DFT results

| Crystal | Space group | Functional | Remark | Mixing energy relative to HfTaGa and HfTaSi in the Ima2 structure [meV/atom] |
|---|---|---|---|---|
| Hf4Ta4Ga3Si | P2 | r2SCAN+SOC | doubtful: it includes the strain energy of another functional's geometry | -4.933 |